First-principles data

HfMo2N3 (Cm) was studied in PW91 (remark: doubtful: it includes the strain energy of another functional's geometry), where its energy difference ΔE with respect to the C2/m arrangement having 33% dissimilar-atom pairs equals -31.86 meV/atom.